Computed values

Within r²SCAN+rVV10, GaSF (Pnnm) is found to have a hole effective mass along [010] of 0.59 m_0, a hole mass along the a-axis of 4.5 m_0 and a c-axis hole effective mass of 7.1 m_0.
Within r²SCAN, LaCo12B6 (R-3m) is found to have a B 2p orbital occupancy per atom of 2.7 and an occupied B 2p band center relative to the Fermi level of -4.31 eV.
Ag4Al7 (Cm) was studied in r²SCAN, where its ε2^inter(0.5 eV) equals 153, its ε2^inter(0.75 eV) equals 99, its ε2^inter(1 eV) equals 59, its ε2^inter(1.25 eV) equals 39, its ε2^inter(1.5 eV) equals 30 and its ε2^inter(2 eV) equals 21.
RhRuNbO6 (P-31c) was studied in r²SCAN, where its EFG Vzz (Rh) equals -2.97 ×10²¹ V/m², its Rh quadrupolar asymmetry parameter ηQ equals 0.00, its EFG Vzz (Ru) equals 6.70 ×10²¹ V/m², its Ru quadrupolar asymmetry parameter ηQ equals 0.00, its magnitude of the Ru quadrupole coupling constant equals 74.5 MHz and its highest zero-field quadrupole resonance frequency of the Ru nuclei equals 22.4 MHz.
Within r²SCAN, WTeO6 (R-3) is found to have a C15 of 3.5 GPa.
Within r²SCAN+rVV10, FrCoS2 (Immm) is found to have a net magnetization of 0.060 T and a spin polarization ratio at the Fermi level of -1 %.
Within r²SCAN, Ba4Bi3F17 (P1) is found to have a K0 of 70 GPa.
Within r²SCAN, La2Au3GaGe4 (P-4m2) is found to have a Ge 4p orbital occupancy per atom of 2.9 and an occupied Ge 4p band center relative to the Fermi level of -3.77 eV.
Eu2(CN2)F2 (P-3m1) was studied in HSE06, where its calculated minimum direct band gap equals 2.18 eV.
CaNi2Ga2 (I4/mmm) was studied in r²SCAN, where its shortest Ni–Ga distance equals 2.36 angstrom and its shortest Ca–Ga distance equals 3.13 angstrom.
Fr3Rb2(O2)4 (C2/m) was studied in HSE06, where its maximum absolute site-projected moment within O spheres equals 0.32 μ_B.
Li3GdI2Br4 (C2) was studied in r²SCAN+rVV10, where its Gd local moment equals 6.97 μ_B.
Ba6As2O (P21/c) was studied in r²SCAN+rVV10, where its heat of formation equals -1.3 eV/atom.
Rb2CuCoF6 (Cmmm) was studied in r²SCAN+U shifted to the HSE06 gap, where its RI (long-wavelength limit) equals 1.59, its ε∞ equals 2.52, its RI at 589 nm equals 1.62, its zero-frequency electronic birefringence Δn(0) equals 0.087, its birefringence Δn at 589 nm equals 0.114 and its Abbe coefficient equals 20.
Within r²SCAN+U, KNiGa2(PO4)3·2H2O (C2/c) is found to have a heat of formation of -2.1 eV/atom.
Within r²SCAN, FeSn3 (I41/acd) is found to have a K0 of 58 GPa.